{"compound": "cubic TiN(501) surface", "space_group": "Fm-3m", "system": "unreconstructed, vicinal to (100)", "method": "r²SCAN+rVV10 on rescaled PBEsol geometries", "remark": "not checked against measurements", "WF [eV]": 2.91, "lab value": "TiN (Fm-3m): work function = 3.74 eV (approximate value)"}
{"compound": "Al3Sc(223) surface", "system": "L12 structure, unreconstructed, vicinal to (111), second lowest-energy edge termination in PBEsol at midway chemical potentials, whose least coordinated atom is Al with 7 neighbours, with 0.33 fewer Sc atoms per period than the crystal and its terraces would have", "method": "DFT-PBEsol", "remark": "not checked against measurements", "WF [eV]": 4.19}
{"compound": "Al-substituted Ru(0001) with 25% Al in the first atomic layer", "method": "r²SCAN+rVV10", "remark": "the slab's magnetism may be an artefact; the added element's arrangement is assumed", "WF [eV]": 4.96}
{"compound": "orthorhombic TiSi2(010) surface", "space_group": "Fddd", "system": "outer planes as cut: Si/Ti/Si/Si at depths of 0.0/0.7/1.4/2.1 Å, axes: 4.8 × 8.3 × 8.5 Å", "method": "r²SCAN+rVV10//rev-vdW-DF2", "remark": "not checked against measurements", "WF [eV]": 4.63, "lab value": "TiSi2 (Fddd): work function = 3.95 eV"}